Simulation summary

| Formula | Symmetry | Case | Method | E_f [eV] |
|---|---|---|---|---|
| rhombohedral Y₈SiTe₃Se₃ | R3̄m | neutral vacant yttrium site, site 6c at 0 0 0.26, Y-rich | r²SCAN+rVV10 | 1.05 |
| Zn5Se4S | R3m | neutral S vacancy, S-rich | r2SCAN meta-GGA | 3.99 |
| orthorhombic Cu₂GeS₃ | Imm2 | neutral vacant sulfur site, site 2b at 0 0.5 0.26, S-rich | r2SCAN meta-GGA | 1.63 |
| cubic LaRuSn₃ | Pm3̄n | neutral vacant ruthenium site, Ru-rich | r2SCAN meta-GGA | 1.33 |
| tetragonal Pm₂Ni₃OsGe₄ | P4̄m2 | neutral vacant germanium site, site 1c at 0.5 0.5 0.5, Ge-rich | r2SCAN meta-GGA | 1.81 |
| cubic ordered InAs₀.₂₅P₀.₇₅ | P4̄3m | neutral vacant arsenic site, As-rich | r²SCAN+rVV10 | 3.09 |
| monoclinic Mn₂NbSe₆ | C2/m | neutral vacant manganese site, Mn-rich | r²SCAN+rVV10 | 3.14 |
| tetragonal InSn₂Br₅ | I4/mcm | neutral vacant indium site, In-rich | r²SCAN+rVV10 | 1.94 |
| tetragonal VSiO(PO₄)₂ | P4/ncc | neutral vacant oxygen site, site 4c at 0.25 0.25 0.45, O-rich | r²SCAN+U | 2.23 |
| B2S2O9 | C2 | neutral S vacancy, S-rich | r²SCAN+rVV10 | 8.42 |
| rhombohedral Y₃Pd₄ | R3̄ | neutral vacant yttrium site, Y-rich | r2SCAN meta-GGA | 3.09 |
| Cu2O | Cmcm | neutral O vacancy, O-rich | r2SCAN meta-GGA | 2.37 |
| tetragonal ScNi₂Si₂ | I4/mmm | neutral vacant scandium site, Sc-rich | r2SCAN meta-GGA | 4.28 |
| tetragonal AgZn₂AlTe₄ | I4̄2m | neutral vacant aluminum site, Al-rich | r²SCAN+rVV10 | 3.28 |
| cubic YCu₄In | F4̄3m | neutral vacant yttrium site, Y-rich | r2SCAN meta-GGA | 2.73 |
| hexagonal Bi₂Cr₃O₈ | P6₃mc | neutral vacant chromium site, Cr-rich | r²SCAN+U | 6.65 |